DFT results

intermetallic AuAl [Pnma] by r2SCAN => D(EF) 0.233 per eV per atom